Simulation summary

- glassy (Ta2O5)0.504(HfO2)0.496: r²SCAN (remark: a learned potential made the glass) static dielectric constant 16.8
- glassy Si29Se71 (at.%): r2SCAN with HSE06's shift (remark: a learned potential made the glass) refractive index at 1550 nm 2.145
- amorphous Si79Ta21 oxynitride with 21% N: HSE (remark: a learned potential made the glass) calculated gap with tail states 4.11 eV
- glassy (Ga2O3)0.379(In2O3)0.234(SnO2)0.387: r2SCAN+rVV10 (remark: a learned potential made the glass) density 6.184 g/cm³, Young's modulus 120 GPa, mean coordination of the cations 5.29, mean bond length 2.025 Å, formation energy -1.87 eV/atom
- glassy Ga27Ge18Se55 (at.%): r2SCAN+rVV10 (remark: a learned potential made the glass) density 4.790 g/cm³, Young's modulus 33.7 GPa, mean coordination 3.15, mean bond length 2.485 Å, formation energy -0.422 eV/atom
- glassy (In2O3)0.613(ZnO)0.387: r²SCAN (remark: a learned potential made the glass) static dielectric constant 15.6
- glassy (HfO2)0.901(Ta2O5)0.099: r²SCAN (remark: a learned potential made the glass) static dielectric constant 19.1
- amorphous Sn78Si22 oxide: r²SCAN (remark: a learned potential made the glass) static dielectric constant 12.2
- glassy Ge16As19Sb22Te43 (at.%): r2SCAN with HSE06's shift (remark: a learned potential made the glass; this method failed a lab check: Tauc gap, between like materials) calculated Tauc gap 0.534 eV
- glassy Ga10Ge18As27Te45 (at.%): a learned potential density 5.146 g/cm³, number density 31.72 atoms/nm³, mean coordination 2.951
- amorphous Sn45Al26In18Ga11 oxide: r²SCAN (remark: a learned potential made the glass) static dielectric constant 12.7
- glassy (ZrO2)0.83(WO3)0.17: r2SCAN with HSE06's shift (remark: a learned potential made the glass) calculated Tauc gap 4.36 eV, refractive index at 633 nm 2.158